DFT results

formula  symmetry  case  method  computed band gap [eV]
AlTi3O  Cmcm, No. 63  -  HSEsol  0.00
GaAl2B2As5  R3m  (11-20) surface, 7.5 Å film  DFT (PBEsol)  0.79
Hg2NaRbBr6  R-3, No. 148  -  HSE12s+SOC  3.28
GaPt3Fe  C2/c, No. 15  (010) facet, 21.7 Å thin film  HSE06 hybrid DFT  0.00
Ga2AlN2P  Imm2  -  r2SCAN+SOC  0.51
CoMnTe2  P-4m2, No. 115  sheet, 1-layer  HSE06 hybrid DFT  0.00
Mo2Ti3  R-3m, No. 166  (0001) facet, 13.7 Å thin film  HSE06 hybrid DFT  0.00
PtSeTe  P21/m, No. 11  (010) facet, 9.8 Å thin film  DFT (PBEsol)  0.00
RuTi4  R-3m, No. 166  (10-10) facet, 6.4 Å thin film  HSE06 hybrid DFT  0.00
Ir8W  I4/mmm, No. 139  -  HISS  0.00
In2Hf6N  P-3m1, No. 164  (10-10) facet, 10.8 Å thin film  r2SCAN meta-GGA  0.00
SnAu2Ba2  Immm, No. 71  (100) facet, 7.1 Å thin film  DFT-LDA  0.00
Al2Fe5  R-3m, No. 166  -  DFT (PBEsol)  0.00
Ga6NiLa2  Fm-3m, No. 225  (110) facet, 6.2 Å thin film  r2SCAN meta-GGA  0.00
Hf3Si  -  (100) film, thickness ≈ 11 Å, Ti substituted for the outermost Hf  HSE06 hybrid DFT  0.00
RuSrSi3  I4mm, No. 107  (100) facet, 6.3 Å thin film  MGGAC  0.00